At the PBEsol level, Sr₅Au₄Ge [P4/mmm] (remark: without LO-TO splitting) shows a highest phonon wavenumber at q = 0 (without LO–TO splitting) of 141 1/cm.

At the PET-OMat-S (machine-learned potential) level, MoRu₄Co [P6̄m2] (remark: without LO-TO splitting) shows a highest phonon wavenumber at q = 0 (without LO–TO splitting) of 253 1/cm.

At the SevenNet-l3i5 (machine-learned potential) level, KIrS₂ [R3m] (remark: without LO-TO splitting) shows a highest phonon wavenumber at q = 0 (without LO–TO splitting) of 322 1/cm.

According to PBEsol, NbFe₃Ga₂ [P3̄m1] (remark: without LO-TO splitting) has a highest phonon wavenumber at q = 0 (without LO–TO splitting) of 291 1/cm.